Computed values

| formula | space group | system | theory | remark | result |
|---|---|---|---|---|---|
| the Si adatom on Si-terminated MnP-type RhSi(011) | - | ideal cut, lowest-energy termination | PBEsol | not checked against measurements | effective energy of formation at 300 °C with respect to the bulk stoichiometric crystal 0.53 eV |
| Al2Lu | Fd-3m | Lu on Al's site paired with one Al vacancy | r²SCAN | this method missed its lab check on diffusion in compounds | effective formation energy at 300 °C and exact stoichiometry 3.00 eV |